| Crystal | Case | Functional | Remark | Bonded Si–H distance [Å] | Bonded Si–Cl distance [Å] | Adsorbate–surface Si–Si bond length [Å] | Height above the topmost non-hydrogen atom of the adsorbate-free surface [Å] |
|---|---|---|---|---|---|---|---|
| bare Si(100) slab with p(2×2) dimer buckling | Si atom (in ClH2Si; bonded to 2 H and Cl, and to Si of the surface) of reacted SiH2Cl2 (split into ClH2Si (on Si) and Cl (on Si)), adsorption density 0.85 nm⁻² | r²SCAN+rVV10 | other products may be lower | 1.48 | 2.08 | 2.33 | 1.9 |